First-principles data

adsorbed Pd cluster of size n = 4 on Ag(111) (not reacted with the substrate) was studied in PBEsol (remark: the same calculation in r2SCAN+rVV10 missed its lab check; rests on an intact structure that is metastable against reacting with the surface), where its energy of the heaped or upright form relative to the flat-lying form equals 1.00 eV.

Rh_6 cluster on the clean IrO2(110) surface (not reacted with the substrate) was studied in r²SCAN+rVV10 (remark: this method missed its lab check; the thin slab distorts), where its energy of the heaped or upright form relative to the flat-lying form equals -0.13 eV.